* orthorhombic GeS (100)/X1-La2SiO5 (010) interface: r²SCAN+rVV10 with HSE06 band edges hole barrier from the film into the substrate 2.30 eV, electron barrier from the substrate into the film -2.25 eV